| crystal | space group | case | theory | remark | result |
|---|---|---|---|---|---|
| NaSnP | P6₃mc, #186 | (112̄0) slab, 7.7 Å thick film | r²SCAN | doubtful: it includes the strain energy of another functional's geometry | surface energy 0.6 J/m2 |
| WP | P6̄m2, #187 | (112̄0) slab, 8.0 Å thick film | PBE | - | average DOS within approximately ±0.2 eV of the Fermi level 0.758 states/eV per atom |